DFT results

1. Si (silicon) (Fd3̄m), ordered substitutional alloy with Be occupying 1/16 of the Si sites, neutral Si₁₅Be supercell, space group F4̄3m, (111)[112̄] shear, all other stress components relaxed: r²SCAN length of the most stretched Si–Be bond at 0% shear strain 2.256 angstrom, length of the most stretched Si–Be bond at 1.4% shear strain 2.255 angstrom, length of the most stretched Si–Be bond at 3.5% shear strain 2.244 angstrom, length of the most stretched Si–Be bond at 7% shear strain 2.245 angstrom, length of the most stretched Si–Be bond at 10.5% shear strain 2.245 angstrom, length of the most stretched Si–Be bond at 14% shear strain 2.254 angstrom